First-principles data

Crystal	Symmetry	Method	Remark	Result
orthorhombic YMnGe$_{2}$	Cmcm	r2SCAN	-	maximum magnetic moment on an individual atom 2.97 μB; J$_{s}$ 0.00 T; modulus of the electron spin polarization P(E$_{F}$) 0.00 %; ferromagnetic stabilization energy relative to the lowest competing magnetic order -30 meV per magnetic atom
trigonal Ca$_{3}$Ga$_{3}$Ge$_{3}$O$_{14}$	P321	r2SCAN	-	maximum magnetic moment on an individual atom 0.13 μB; J$_{s}$ 0.04 T; modulus of the electron spin polarization P(E$_{F}$) 100 %; ferromagnetic stabilization energy relative to the lowest competing magnetic order 15 meV per magnetic atom
NiPt6Al2	Fmmm	r2SCAN	-	maximum magnetic moment on an individual atom 0.72 μB; J$_{s}$ 0.00 T; modulus of the electron spin polarization P(E$_{F}$) 0.00 %; ferromagnetic stabilization energy relative to the lowest competing magnetic order -18 meV per magnetic atom
monoclinic MgGe$_{30}$TcTe$_{32}$	Cm	r2SCAN+rVV10	-	maximum magnetic moment on an individual atom 3.39 μB; J$_{s}$ 0.00 T; ferromagnetic stabilization energy relative to the lowest competing magnetic order -86 meV per magnetic atom
ZnMnAs2O7	P21/c	r2SCAN+U	-	maximum magnetic moment on an individual atom 4.21 μB; J$_{s}$ 0.00 T; ferromagnetic stabilization energy relative to the lowest competing magnetic order -2 meV per magnetic atom
Ba4Mn4SbO3(PO4)(P2O7)3	P1	r2SCAN+U	-	maximum magnetic moment on an individual atom 4.24 μB; J$_{s}$ 0.00 T; ferromagnetic stabilization energy relative to the lowest competing magnetic order -3 meV per magnetic atom
monoclinic Fe$_{2}$Pt$_{3}$Al	P2/m	r2SCAN	-	maximum magnetic moment on an individual atom 3.23 μB; J$_{s}$ 0.00 T; modulus of the electron spin polarization P(E$_{F}$) 0.00 %; ferromagnetic stabilization energy relative to the lowest competing magnetic order -9 meV per magnetic atom
orthorhombic CaRuO$_{4}$	Pbcn	r2SCAN+rVV10	-	maximum magnetic moment on an individual atom 0.85 μB; J$_{s}$ 0.00 T; ferromagnetic stabilization energy relative to the lowest competing magnetic order -16 meV per magnetic atom
orthorhombic La$_{9}$Ni$_{5}$O$_{19}$	Fmm2	HSE06	the magnetic order is undecided	maximum magnetic moment on an individual atom 1.64 μB; J$_{s}$ 0.02 T
Sm6Ni16AlSi6	Fm-3m	r2SCAN	4f moments left out; the magnetic order is undecided	maximum magnetic moment on an individual atom 0.28 μB; J$_{s}$ 0.09 T; modulus of the electron spin polarization P(E$_{F}$) 2 %; ferromagnetic stabilization energy relative to the lowest competing magnetic order 3 meV per magnetic atom
tetragonal Co$_{5}$Si	P4/mmm	r2SCAN	-	maximum magnetic moment on an individual atom 2.03 μB; J$_{s}$ 1.34 T; modulus of the electron spin polarization P(E$_{F}$) 68 %; ferromagnetic stabilization energy relative to the lowest competing magnetic order 5 meV per magnetic atom
Bi16CuZr15O56	P1	r2SCAN	the magnetic order is undecided	maximum magnetic moment on an individual atom 0.53 μB; J$_{s}$ 0.01 T